Simulation summary

- Ni$_3$S$_4$ (trinickel tetrasulfide) [Fd-3m], neutral v$_{S}$, 28-atom cell, S-rich: LDA (remark: doubtful: it includes the strain energy of another functional's geometry) formation enthalpy 2.04 eV
- Sn$_3$SiO$_8$ [R-3], neutral v$_{O}$ (next to 3 Sn), 24-atom cell, from the pure elements: MACE-MPA-0 (machine-learned potential) formation enthalpy 3.24 eV